First-principles data

optB88-vdW//rev-vdW-DF2 gives the reaction SiF3* → SiF2* + F* on Ir(111) (remark: not checked against measurements) a reaction energy with each species adsorbed separately of 1.20 eV. transition-state theory on HSE06-D3(BJ)//r²SCAN+rVV10 gives the reaction O-H* + MoCl5 → O-MoCl4* + HCl at a full inhibitor layer of (dimethylamino)trimethylsilane (bound by SiMe3(NMe2) + H* → SiC3H9* + C2H7N; 3.9 per nm²), less one molecule per cell, on amorphous Ta2O5 with 4.7×10¹⁴ OH/cm² (at a gas pressure of 10 Pa, in a 1.27 nm² simulation cell) (remark: not checked against measurements; a product has no bond to the surface, and might desorb; a surface atom is drawn up, over an unknown barrier; from a constrained structure, not a true saddle; one patch of a glass that a learned potential made; the slab has a lower form; the true top may be higher; with estimated vibrations) a log10 of the site-normalised net rate (s⁻¹) at 250 °C, parallel reactions not considered of -8.9, a log10 of the site-normalised net rate (s⁻¹) at 400 °C, parallel reactions not considered of -7.0 and a log10 of the site-normalised net rate (s⁻¹) at 550 °C, parallel reactions not considered of -5.8. scalar-relativistic r²SCAN gives an isolated pair of neutral C and Hf atoms (lowest electronic state found, the interaction energy over the bare nuclei's repulsion) (remark: not checked against measurements; lacks spin-orbit coupling, which matters here) a Coulomb screening function at an internuclear distance of 1.4 Å of 3.56e-05, a Coulomb screening function at an internuclear distance of 1.5 Å of -0.000580 and a Coulomb screening function at an internuclear distance of 1.6 Å of -0.000997. HSE06 on r²SCAN geometries gives an O atom (bonded to 3 In and 1 Ga at 1.98 to 2.18 Å) in amorphous mixed oxide of indium, gallium and zinc in the atomic proportions 3:1:1 (no defects, quench #4) (remark: such values missed their lab check; a learned potential made the glass) a ¹⁷O C_Q of 1.79 MHz. r2SCAN gives the Sn-vacancy pair (SnGa–VGa) in hexagonal GaN (total magnetic moment 3 μB for q = +1 and 2 μB for q = 0) (remark: the spin is unsure; this method missed its lab check) a (0/+1) defect level above the top of the valence band of 0.38 eV and a donor ionization energy (0/+1) of 1.98 eV. LAK predicts that NbS (P-6m2) (remark: not checked against measurements) has a Sharvin conductance per unit area through the (0001) plane of 1.07 ×10¹⁵ S/m², a Sharvin conductance per unit area through the (10-10) plane of 0.821 ×10¹⁵ S/m², a Sharvin conductance per unit area through the (11-20) plane of 0.825 ×10¹⁵ S/m², a Sharvin conductance per unit area through the (10-11) plane of 0.944 ×10¹⁵ S/m² and a ⟨G/A⟩ in the ballistic limit, averaged over all plane normals of 0.915 ×10¹⁵ S/m². r²SCAN+rVV10 predicts that wurtzite AlN doped with Y (25% of all cation sites), with the dopants restricted to alternating c-planes (unstrained Al36Y12N48 supercell) has an open-circuit longitudinal sound velocity along the c axis of 8.78 km s⁻¹. RPBE//r²SCAN+rVV10 gives the reaction O-H* + SiMe2(NMe2)2 → O-SiMe(NMe2)2* + CH4 (first ligand exchange) on a-SiO2 surface, OH coverage 4.1 nm⁻² (surface supercell of 1.45 nm²) (remark: not checked against measurements; one patch of a glass that a learned potential made) an E_ads of the unreacted molecule (negative = bound) of 0.07 eV and a reaction energy from separated reactants to separated products of -1.09 eV. rev-vdW-DF2 predicts that the Mo(CH3NCH2)(N(CH3)2) adsorbate on Mo(321) has a sum of net atomic Bader charges over the adsorbate of -0.93 e, an adsorption-induced work function change at a coverage of one adsorbate per 1.11 nm² of -0.78 eV and a wavenumber of the stiffest harmonic adsorbate mode of 2990 cm-1. scalar-relativistic r²SCAN gives the isolated neutral Li–Cd diatomic system (lowest electronic state identified) a ΔE from the lowest to the next-lowest electronic configuration found at R = 1 Å of 0.81 eV, a ΔE from the lowest to the next-lowest electronic configuration found at R = 1.1 Å of 0.69 eV, a ΔE from the lowest to the next-lowest electronic configuration found at R = 1.2 Å of 0.61 eV, a ΔE from the lowest to the next-lowest electronic configuration found at R = 1.3 Å of 0.53 eV, a ΔE from the lowest to the next-lowest electronic configuration found at R = 1.4 Å of 0.46 eV and a ΔE from the lowest to the next-lowest electronic configuration found at R = 1.5 Å of 0.37 eV. transition-state theory with Eckart tunneling on PBE0-D3(BJ)//ωB97X-D3(BJ) gives the bimolecular gas-phase abstraction step SiCl3 + SiH2Cl2 → SiCl4 + SiH2Cl a log₁₀[k∞(100 °C)/(cm³ molec⁻¹ s⁻¹)] of -21.7, a log₁₀[k∞(200 °C)/(cm³ molec⁻¹ s⁻¹)] of -20.0, a log₁₀[k∞(300 °C)/(cm³ molec⁻¹ s⁻¹)] of -18.8 and a log₁₀[k∞(400 °C)/(cm³ molec⁻¹ s⁻¹)] of -18.0. dielectric-dependent range-separated hybrid r²SCAN predicts that molybdenum atom replacing zirconium in a free-standing 1T-ZrSe2 monolayer has a favoured charge state q for EF in the middle of the gap of -1 e, a most positive stable charge state of 1 e and a lower end of the range of stable charges of -1 e. r²SCAN-D4//ωB97X-D3(BJ) predicts that gaseous MoCl2(NMe2) (name: dichloro(dimethylamido)molybdenum) (remark: not checked against measurements) has an ionisation energy (vertical) of 7.83 eV, an AIE of 7.45 eV, an electron affinity (vertical) of 0.70 eV, an EA_adiab of 1.21 eV and a vertical detachment energy of the anion of 2.01 eV. rev-vdW-DF2//r²SCAN+rVV10 predicts that the reaction Si-H* + Hf(MeCp)2Me(OMe) → Si-Hf(MeCp)2(OMe)* + CH4 (ligand exchange on a hydrogen-ended surface) on H-passivated Si(100)-(2×1), each dimer atom bonded to one H (surface supercell of 1.18 nm²) (remark: not checked against measurements; includes a rearrangement after desorption) has an overall activation energy, largest rise from any state to a later one, with desorption included of 1.27 eV. PBEsol + non-self-consistent spin-orbit coupling on rescaled r²SCAN geometries predicts that a free-standing 0.59 nm thick (001) film of NbAs (I41md) (4 atomic layers, unlike faces with the top one Nb-terminated, with 8.3 N atoms/nm² adsorbed in an ordered layer on the top face, 300 K, current along the less conductive in-plane <100> axis) (remark: not checked against measurements) has a Sharvin conductance per unit width of 5.25 G₀/nm, a ballistic conductance per unit area of 0.697 ×10¹⁵ S/m², a Sharvin conductance per unit area relative to the bulk value of 15.0 and a (σ/τ)/(σ/τ)_bulk at equal constant τ of 9.05. one-shot HSE06 on r²SCAN+rVV10 orbitals and geometries gives a freestanding (101)-oriented ZrO2 thin film 8 cation layers thick, cut from the ferroelectric orthorhombic Pca2_1 phase (polar axis: c, adsorbed NH3: 1 per face, cell area: 37 Å²) (remark: not checked against measurements; it may have no barrier to the lower form; sensitive to the arrangement of H; only metastable) an ionisation potential shift relative to the clean slab (measured from the bulk valence band maximum, averaged over the two faces) of -0.04 eV. B3LYP-D4/C-PCM with no outer waters gives aqueous [Zr(C5H7O2)(OH)(H2O)4]²⁺ (pentagonal bipyramidal, singlet, ligand bound by 2 carbonyl O; ligand, in any protonation state: acetylacetonate) a bond distance d(O–H) for the H with the most positive atomic charge of 0.972 Å, a vibrational ZPE of 582.1 kJ mol⁻¹ and a coordination number of Zr of 7. HISS predicts that Pd on Si's site in zinc-blende SiGe (F-43m) (an ordered alloy, net spin 1 μB at charge -1 and 0 μB at charge -2) (remark: the spin is unsure; from an extrapolated curve; such barriers missed their lab check, and real ones can be far lower) has a classical barrier for hole capture at charge state -2 (configuration-coordinate diagram) of 1.64 eV. LC-ωPBE-D3(BJ)/SMD//B3LYP-D4 gives the aqueous cleavage of the Si-N bond of Si(OH)2F-NHSiH3 (a cluster model of silicon nitride) by acid hydrolysis with H3O⁺ (3 further explicit waters, etchant at 1 mol/L, associative path) (remark: this method missed its lab check; ωB97M-V's Si-N barriers are far below those from measured etch rates) an overall free-energy barrier ΔG‡ (25 °C, largest climb from the reactants or any earlier minimum) of 53.4 kJ mol⁻¹ and a log10(k_Eyring/s⁻¹) per bond at 25 °C with 1 mol/L etchant of 3.4. PBE0-D3(BJ) on r²SCAN+rVV10 geometries gives the reaction Si-N + H2O → Si-OH + H-N of one molecule with one Si-N bond in amorphous SiOCN containing 11 atomic percent hydrogen (modeled as Si40O40N18C10H14) (single representative site, d(Si–N) = 1.72 Å, attacked Si coordination: 2 O + 2 N, leaving N coordination: 3 Si, ∠Si–N–Si = 122° and 127° to the breaking bond) (remark: the glass is a bond-switching model) a calculated Γ-point band gap of the cell before the molecule is introduced of 6.04 eV and a calculated Γ-point band gap of the supercell in the pre-reaction complex of 6.05 eV. r²SCAN-D4/SMD//B3LYP-D4 with no outer waters predicts that the aqueous conversion of [Sr(NH3)(OH)(H2O)5]⁺ (pentagonal bipyramidal, singlet) to [Sr(NH3)(OH)(H2O)6]⁺ (dodecahedral, singlet) (balanced by liquid water) (remark: not checked against measurements) has a standard ΔG at 25 °C of -5.4 kJ mol⁻¹. B2GP-PLYP-D3(BJ)//ωB97X-D3(BJ) predicts that the gas-phase ion-pair formation e⁻ + MoO2EtCl → Mo(O)EtCl⁺ + O⁻ + e⁻ (remark: not checked against measurements) has an Eth (thermochemical, 0 K) of 12.74 eV. r²SCAN+rVV10 gives the reaction Si-CH3 + H2 → Si-H + CH4 of one molecule with one Si-CH3 bond in hydrogenated amorphous silicon carbide (SiC:H) with 42% H (modelled as Si40C44H60) (at one 1.88 Å bond picked as typical, with the attacked Si bonded to 4 C, and the leaving C to 3 H and 1 Si at angles of 106°, 108° and 120° to the bond) (remark: this method missed its lab check on reaction energies; the glass is a bond-switching model) an overall reaction energy from the separated molecule and glass to the reacted glass and gaseous by-product (negative if exothermic) of -0.25 eV. ωB97M-V//PBE0-D3(BJ) gives the gas-phase reaction ZnH(OtBu) → ZnH(OH) + Me2C=CH2 (remark: not checked against measurements) a ΔH^‡(298 K), single step of 251.6 kJ mol⁻¹, a ΔG^‡ for one step at 298 K, 1 bar of 248 kJ mol⁻¹, a ΔG^‡ for one step at 500 K, 1 bar of 245 kJ mol⁻¹ and a ΔG^‡ for one step at 700 K, 1 bar of 242 kJ mol⁻¹.